[DFT-PBEsol] Zr5Sn2C3 in R-3m, no. 166: volume = 16.6 Å3/atom
[DFT (r2SCAN)] Y4NiRh3 in Pmmm, no. 47: magnetic moment per atom = 0.00 μB per atom
[r2SCAN with the RPA's correction] CsCl-type LiPd in Pm-3m, neutral Pd vacancy: formation energy of a neutral Pd vacancy including the random phase approximation correction = 1.09 eV
[DFT (r2SCAN)] spinel CdIn2Se4: volume = 26.7 Å3/atom
[DFT (r2SCAN)] CuHg12Cd11O24 in C2/m, no. 12: shear modulus of elasticity = 19 GPa, Young's modulus (Y) = 50 GPa
[r2SCAN+rVV10] NbO2F in Cc, no. 9: DOS effective mass of electrons m_de = 1.66 mₑ, hole density-of-states effective mass = 8.29 mₑ, smallest vertical gap to the next band up among states near the conduction band edge = 0.16 eV, minimum directional electron effective mass = 0.45 mₑ, maximum directional electron effective mass = 15.9 mₑ, energy separation between the CBM and the opposite-spin conduction band edge = 0.00 eV
[DFT (r2SCAN)] GdThTe6 in Amm2, no. 38: E_f = -1.09 eV/atom
[r2SCAN+U] In11RhMo12O48 in Cmmm (remark: the magnetic order is undecided): maximum local magnetic moment = 0.57 Bohr magnetons, μ_0M_s = 0.00 T, lowest energy among non-FM spin configurations, referenced to FM = 0.0 meV per magnetic atom